First-principles data

The (110) face of tetragonal TiNbMnRu (P4mm) (6.4-Å-thick slab) was studied in PBEsol+SOC (remark: doubtful: it includes the strain energy of another functional's geometry), where its surface energy γ equals 2.97 J m⁻². Within vdW-DF-cx, monoclinic CaV2O5 (P2_1/m) is found to have a maximum local spin moment of 0.894 Bohr magnetons. Within HISS, rhombohedral Nb6Cr7 (R-3m) is found to have a density of electronic states g(E) within roughly 0.4 eV on either side of the Fermi level of 0.588 states/eV per atom. Within HSE06+D3(BJ), Br incorporated on the Te sublattice in tetragonal V2Te (P4/nmm) (1 out of 8) is found to have a substitutional energy of 0.20 eV. A neutral Na-on-S antisite defect in trigonal Na2SO3 (P-3) (36-atom cell, μi = μi(pure element)) was studied in HSE06 (remark: doubtful: it includes the strain energy of another functional's geometry), where its formation enthalpy equals 7.14 eV. The (11-20) surface of RbK2Bi (P-6m2) (12.4 Å film) was studied in HSE06, where its calculated energy gap equals 0.42 eV. Within HSEsol, Zn incorporated on the Hg sublattice (site 2 of 4) in triclinic Cd3Hg4STe6 (P1) (1 out of 8) is found to have a calculated largest Eg near the Fermi energy of 0.705 eV and a calculated energy separation between the highest filled and lowest empty states of 0.705 eV. The (110) face of tetragonal FeCo4 (I4/m) (4.4-Å-thick slab) was studied in HSE06, where its calculated energy gap equals 0.00 eV. A free-standing 2D crystal of monoclinic ZrMo2Se4Te2 (Cm) (1L nanosheet) was studied in LDA (remark: doubtful), where its valence band maximum below the vacuum level equals 5.23 eV. The (110) surface of HfCrFeAl (F-43m) (6.5 Å film) was studied in LDA, where its maximum local spin moment equals 2.996 Bohr magnetons. The (11-20) face of trigonal PbRuTeO6 (P312) (10.5-Å-thick slab) was studied in PBEsol, where its E_vac − EF equals 5.31 eV. Within HSEsol, monoclinic Hf3ZrNi4Ga2BiSb (C2) is found to have a calculated energy gap of 0.55 eV. Within r2SCAN, a neutral Sc vacancy defect in a sheet of ScSeCl (36 atoms/cell) is found to have a height difference Δz between the highest and lowest atoms of 5.782 Å, an average nearest-neighbor outward relaxation at the defect site of 0.203 Å and a greatest distance moved by any host atom of 0.802 Å. Within r²SCAN+rVV10, a neutral N vacancy defect (site 1 of 3) in triclinic Ti8C3N5 (P-1) (32-atom cell, μi = μi(pure element)) is found to have a formation enthalpy of 3.27 eV. tetragonal Rh8Pd (I4/mmm) was studied in PBEsol, where its bulk modulus B0 equals 284 GPa. Pt incorporated on the Ge sublattice (site 2 of 3) in CaGeO3 wollastonite (P-1) (1 out of 6) was studied in r2SCAN, where its substitutional energy equals 6.17 eV. Within HSE06, the (11-20) face of rhombohedral Mo2O3 (R-3c) (9.3-Å-thick slab) is found to have a density of electronic states g(E) within roughly 0.2 eV on either side of the Fermi level of 0.147 states/eV per atom. Within PBEsol+SOC, the (111) surface of TmPt3 (Pm-3m) (4.7 Å film) (remark: doubtful) is found to have a density of electronic states g(E) within roughly 0.2 eV on either side of the Fermi level of 2.968 states/eV per atom. A neutral Ni-on-Ir antisite defect in orthorhombic CuNiIrS4 (Imma) (28 atoms/cell) was studied in SG4, where its density of electronic states g(E) within roughly 0.4 eV on either side of the Fermi level equals 0.520 states/eV per atom. tetragonal FePdAl2 (P4/mmm) was studied in r2SCAN, where its density of electronic states g(E) within roughly 0.4 eV on either side of the Fermi level equals 0.299 states/eV per atom. The (11-20) face of rhombohedral LiSnBr3 (R3c) (10.8-Å-thick slab) was studied in rev-vdW-DF2, where its electron affinity equals 3.98 eV. Within PBEsol, the (100) face of monoclinic Sc3PdGe3 (C2/m) (9.5-Å-thick slab) is found to have an E_vac − EF of 3.74 eV. Within r2SCAN, the (10-10) face of rhombohedral BaCaF2 (R-3m) (6.3-Å-thick slab) is found to have a surface energy γ of 0.57 J m⁻². Sn2Se3Te (Pmn21) was studied in HSE06+D3(BJ), where its calculated energy gap equals 0.19 eV.